Calculated properties

the aqueous oxidation of the Si-Ge bond of SiH-Ge at a corner of a ten-atom cage cut from silicon and capped with H, as on a (111) face, with Si elsewhere (a cluster model of SiGe) by H2O2, 3 further explicit waters, etchant at 1 mol/L, multistep oxidation
functional: LC-ωPBE-D3(BJ)/SMD//B3LYP-D4
remark: this method missed its lab check; ωB97M-V's barriers for Ge and SiGe are far above those from measured etch rates
Gibbs energy of activation at 25 °C taken as the largest increase from the reactants or any preceding minimum: 165.8 kJ mol⁻¹
lg(k/s⁻¹) per bond from Eyring theory at 25 °C and c(etchant) = 1 mol/L: -16.3

cleavage of the Si–Si bond in the Si cluster model SiH₂(SiH₃)-SiH₃ by aqueous HF₂⁻, associative alternative to the lowest reaction path identified, at 1 M etchant with 3 more explicit waters
functional: ωB97M-V/SMD//B3LYP-D4
remark: this method missed its lab check
Gibbs energy of activation at 25 °C taken as the largest increase from the reactants or any preceding minimum: 109.6 kJ mol⁻¹

the aqueous cleavage of the Si-O bond of Si(OH)3-OAl(OH)2(H2O) (a cluster model of a silicate of Al) by F⁻, 3 further explicit waters, etchant at 1 mol/L, associative path
functional: ωB97M-V/C-PCM//B3LYP-D4
remark: this method missed its lab check; the metal has fewer neighbors than in many solids, so may react far more easily than its film; the metal may hold too few waters; forms with a further bridge, which can be much lower, were left out
Gibbs energy of activation at 25 °C taken as the largest increase from the reactants or any preceding minimum: 67.4 kJ mol⁻¹
lg(k/s⁻¹) per bond from Eyring theory at 25 °C and c(etchant) = 1 mol/L: 1.0

HF₂⁻-induced splitting of the Si–Si linkage in Si(SiH₃)(OH)₂-SiH₃ (a molecular model of silicon) in water with NH₄⁺ present, reactants plus 3 explicit H2O, preformed etchant complex conc. 1 M, associative mechanism
functional: LC-ωPBE-D3(BJ)/SMD//B3LYP-D4
remark: this method missed its lab check
Gibbs energy of activation at 25 °C taken as the largest increase from the reactants or any preceding minimum: 74.6 kJ mol⁻¹
lg(k/s⁻¹) per bond from Eyring theory at 25 °C and c(preassociated etchant) = 1 mol/L: -0.3